Calculated properties

interstitial H near the interface of pseudomorphic Si on Si0.75Ge0.25(001), 8.2 Å into the Si₀.₇₅Ge₀.₂₅ from interface 1, 2 Si neighbours at charge +1, 1 Si at charge -1
functional: HISS
remark: one site in one model; shallow levels aren't counted
preferred charge state in the p-type limit (Fermi level at the Si₀.₇₅Ge₀.₂₅ VBM): 1 e
stable charge q at the Si₀.₇₅Ge₀.₂₅ conduction-band edge Fermi level position: -1 e